Simulation summary

Q: What does PBEsol give for Ba3Au (Cmcm)?
A: The net magnetic moment is 0.00 μB per atom.

Q: What does r2SCAN+rVV10 give for trigonal LiBaAuS₂ (P3m1, no. 156)?
A: The net magnetic moment is 0.00 μB per atom.

Task: estimate the r2SCAN result for rhombohedral H₃SI (R3m, no. 160).
Answer: net magnetic moment 0.00 μB per atom

Q: What does r2SCAN give for triclinic La₄Si₃ (P-1, no. 2)?
A: The net magnetic moment is 0.00 μB per atom.

Q: What does r2SCAN give for monoclinic Ba₁₆Re₆O₃₇ (C2/m, no. 12)?
A: The net magnetic moment is 0.00 μB per atom.

Task: estimate the r2SCAN result for tetragonal Cu₂BeSnS₄ (I-42m, no. 121).
Answer: net magnetic moment 0.00 μB per atom

Q: What does HSE06 give for KGe2N3 (Cmc21)?
A: The net magnetic moment is 0.00 μB per atom.

Task: estimate the r2SCAN result for orthorhombic Li₂MoZn₇ (Cmmm, no. 65).
Answer: net magnetic moment 0.00 μB per atom

Q: What does r2SCAN+rVV10 give for tetragonal Th₂Sb₂AsS (P4mm, no. 99)?
A: The net magnetic moment is 0.00 μB per atom.

Q: What does r2SCAN give for FeIr3 (Pm-3m)?
A: The net magnetic moment is 0.00 μB per atom.

Q: What does r2SCAN+rVV10 give for rhombohedral Ba₃Au₂Bi₂ (R3m, no. 160)?
A: The net magnetic moment is 0.00 μB per atom.

Task: estimate the r2SCAN result for CaSnN2 (Pna21).
Answer: net magnetic moment 0.00 μB per atom

Task: estimate the PBE result for hexagonal YAuSi (P6₃mc, no. 186).
Answer: net magnetic moment 0.00 μB per atom

Task: estimate the r2SCAN result for tetragonal NaCu₂VS₄ (P-42m, no. 111).
Answer: net magnetic moment 0.00 μB per atom

Task: estimate the r2SCAN+rVV10 result for AgTaSe2 (P63mc).
Answer: net magnetic moment 0.00 μB per atom

Task: estimate the r2SCAN+rVV10 result for Lu4N2Se3 (C2/m).
Answer: net magnetic moment 0.00 μB per atom

Q: What does r2SCAN+rVV10 give for hexagonal Ba₃MnN₃ (P6₃/m, no. 176)?
A: The net magnetic moment is 0.00 μB per atom.

Task: estimate the r2SCAN result for LuCuZnAl (F-43m).
Answer: net magnetic moment 0.00 μB per atom

Task: estimate the r2SCAN+rVV10 result for Cs2BiF5 (P4/mmm).
Answer: net magnetic moment 0.00 μB per atom

Q: What does PBEsol give for ThPo (P-6m2)?
A: The net magnetic moment is 0.00 μB per atom.

Q: What does r2SCAN give for orthorhombic LaNi₅Sb₃ (Pnma, no. 62)?
A: The net magnetic moment is 0.00 μB per atom.

Task: estimate the r2SCAN result for hexagonal HfAuGa (P6₃mc, no. 186).
Answer: net magnetic moment 0.00 μB per atom

Q: What does r2SCAN give for hexagonal CsZrO(BO₃) (P-62m, no. 189)?
A: The net magnetic moment is 0.00 μB per atom.

Task: estimate the PBEsol result for MgZrN2 (R-3m).
Answer: net magnetic moment 0.00 μB per atom